Calculated properties

Q: What does RPBE on r2SCAN+rVV10 geometries give for Mo/1T-SnS2 monolayer with one upper-face S monovacancy (one Mo atom, no substrate) (remark: the same calculation in r2SCAN+rVV10 missed its lab check; may not be converged)?
A: The E_sheet + E_free atom − E_sheet+atom at the most stable site is 5.78 eV and the lowest-energy-site energy with respect to an adatom on the pristine monolayer is -2.12 eV.

Task: estimate the RPBE on rescaled r2SCAN geometries result for the B_i–S_Cu defect pair in cubic Cu (space group Fm-3m) (108-site supercell, 4.05 Å apart, sharing 1 host neighbour, B beside 6 Cu) (remark: not checked against measurements; the lone B has another site of nearly the same energy).
Answer: E_b (positive if bound) 0.028 eV

Q: What does rev-vdW-DF2 on r2SCAN+rVV10 geometries give for one Sr atom on a free-standing h-BN monolayer with a four-atom vacancy (one N atom plus its three nearest neighbors removed) (remark: the same calculation in r2SCAN+rVV10 missed its lab check)?
A: The E_sheet + E_free atom − E_sheet+atom at the most stable site is 7.63 eV, the penetration transition-state energy vs. free atom is -7.57 eV, the lowest-energy-site energy with respect to an adatom on the pristine monolayer is -7.40 eV and the energy at the top of the pass-through path measured from the adatom state on the pristine monolayer is -7.34 eV.

Q: What does r2SCAN+rVV10 give for one Mo atom on free-standing pristine monolayer InSe (remark: this method missed its lab check)?
A: The E_sheet + E_free atom − E_sheet+atom at the most stable site is 2.49 eV and the energy at the most stable site relative to bulk Mo is 3.50 eV.

Q: What does RPBE on r2SCAN+rVV10 geometries give for one Ca atom on free-standing monolayer 1H-MoSe2 with one Se vacancy in the upper face (remark: the same calculation in r2SCAN+rVV10 missed its lab check)?
A: The E_sheet + E_free atom − E_sheet+atom at the most stable site is 2.85 eV and the penetration transition-state energy vs. free atom is 2.73 eV.

Q: What does rev-vdW-DF2 on r2SCAN+rVV10 geometries give for one Pt atom on free-standing monolayer 1H-MoS2 with one S vacancy in the top face, under 2% biaxial tensile strain (remark: the same calculation in r2SCAN+rVV10 missed its lab check)?
A: The E_sheet + E_free atom − E_sheet+atom at the most stable site is 5.91 eV, the penetration transition-state energy vs. free atom is -1.31 eV, the lowest-energy-site energy with respect to an adatom on the pristine monolayer is -2.69 eV and the energy at the top of the pass-through path measured from the adatom state on the pristine monolayer is 1.92 eV.

Q: What does rev-vdW-DF2 on r2SCAN+rVV10 geometries give for Nb on free-standing graphene with a 21.8° tilt GB (5-7 defects) (remark: the same calculation in r2SCAN+rVV10 missed its lab check)?
A: The E_sheet + E_free atom − E_sheet+atom at the most stable site is 2.55 eV, the penetration transition-state energy vs. free atom is 1.37 eV, the lowest-energy-site energy with respect to an adatom on the pristine monolayer is -1.09 eV and the energy at the top of the pass-through path measured from the adatom state on the pristine monolayer is 2.84 eV.

Task: estimate the r2SCAN+rVV10 result for one Ca atom on free-standing graphene with a single C vacancy (remark: this method missed its lab check).
Answer: E_sheet + E_free atom − E_sheet+atom at the most stable site 3.66 eV, penetration transition-state energy vs. free atom 2.28 eV, energy at the most stable site relative to bulk Ca -1.42 eV, E_TS for penetration vs. bulk Ca 4.52 eV, lowest-energy-site energy with respect to an adatom on the pristine monolayer -2.47 eV and energy at the top of the pass-through path measured from the adatom state on the pristine monolayer 3.48 eV

Q: What does RPBE on r2SCAN+rVV10 geometries give for one Sc atom on free-standing monolayer h-BN with a 21.8° tilt boundary of pentagons and heptagons, with B-B bonds (remark: the same calculation in r2SCAN+rVV10 missed its lab check)?
A: The E_sheet + E_free atom − E_sheet+atom at the most stable site is 0.96 eV, the penetration transition-state energy vs. free atom is 2.07 eV, the lowest-energy-site energy with respect to an adatom on the pristine monolayer is -1.02 eV and the energy at the top of the pass-through path measured from the adatom state on the pristine monolayer is 2.01 eV.

Q: What does HSE06+rVV10 on r2SCAN+rVV10 geometries give for one tungsten atom on an unsupported, defect-free monolayer of 1T-PtS2 (remark: the same calculation in r2SCAN+rVV10 missed its lab check; may not be converged)?
A: The E_sheet + E_free atom − E_sheet+atom at the most stable site is 5.66 eV and the penetration transition-state energy vs. free atom is -3.71 eV.

Q: What does r2SCAN+rVV10 give for Zn adatom on a free-standing 1H-MoS2 monolayer with a V_S2 column vacancy (top and bottom S of the same column missing) (remark: this method missed its lab check)?
A: The E_sheet + E_free atom − E_sheet+atom at the most stable site is 0.64 eV, the penetration transition-state energy vs. free atom is 2.19 eV, the energy at the most stable site relative to bulk Zn is 1.05 eV, the E_TS for penetration vs. bulk Zn is 3.87 eV, the lowest-energy-site energy with respect to an adatom on the pristine monolayer is -0.45 eV and the energy at the top of the pass-through path measured from the adatom state on the pristine monolayer is 2.38 eV.

Q: What does HSE06+rVV10 on r2SCAN+rVV10 geometries give for single Sb atom on freestanding GaSe monolayer with one Se vacancy in the top Se layer (remark: the same calculation in r2SCAN+rVV10 missed its lab check; may not be converged)?
A: The E_sheet + E_free atom − E_sheet+atom at the most stable site is 3.55 eV, the penetration transition-state energy vs. free atom is 0.38 eV, the lowest-energy-site energy with respect to an adatom on the pristine monolayer is -3.30 eV and the energy at the top of the pass-through path measured from the adatom state on the pristine monolayer is 0.63 eV.

Task: estimate the HSE06+rVV10 on r2SCAN+rVV10 geometries result for isolated hafnium atom on a free-standing hexagonal BN monolayer with a divacancy (remark: the same calculation in r2SCAN+rVV10 missed its lab check).
Answer: E_sheet + E_free atom − E_sheet+atom at the most stable site 9.77 eV, penetration transition-state energy vs. free atom -8.64 eV, lowest-energy-site energy with respect to an adatom on the pristine monolayer -8.99 eV and energy at the top of the pass-through path measured from the adatom state on the pristine monolayer -7.86 eV

Q: What does RPBE on r2SCAN+rVV10 geometries give for single Sn atom on freestanding InSe monolayer with one Se vacancy in the top Se layer (remark: the same calculation in r2SCAN+rVV10 missed its lab check)?
A: The E_sheet + E_free atom − E_sheet+atom at the most stable site is 1.71 eV, the penetration transition-state energy vs. free atom is 0.26 eV, the lowest-energy-site energy with respect to an adatom on the pristine monolayer is -0.79 eV and the energy at the top of the pass-through path measured from the adatom state on the pristine monolayer is 1.18 eV.

Q: What does r2SCAN+rVV10 give for one Pt adatom on freestanding monolayer h-BN with a single V_B, in-plane lattice expanded by 2% biaxially (remark: this method missed its lab check)?
A: The E_sheet + E_free atom − E_sheet+atom at the most stable site is 7.14 eV, the penetration transition-state energy vs. free atom is -6.08 eV, the energy at the most stable site relative to bulk Pt is -1.03 eV, the E_TS for penetration vs. bulk Pt is 0.03 eV, the lowest-energy-site energy with respect to an adatom on the pristine monolayer is -5.29 eV and the energy at the top of the pass-through path measured from the adatom state on the pristine monolayer is -4.23 eV.

Q: What does rev-vdW-DF2 give for Ir adatom on a free-standing 1H-TaS2 monolayer with a V_S2 column vacancy (top and bottom S of the same column missing) (remark: the same calculation in r2SCAN+rVV10 missed its lab check)?
A: The E_sheet + E_free atom − E_sheet+atom at the most stable site is 8.50 eV, the penetration transition-state energy vs. free atom is -6.99 eV, the energy at the most stable site relative to bulk Ir is -0.79 eV, the E_TS for penetration vs. bulk Ir is 0.73 eV, the lowest-energy-site energy with respect to an adatom on the pristine monolayer is -2.81 eV and the energy at the top of the pass-through path measured from the adatom state on the pristine monolayer is -1.30 eV.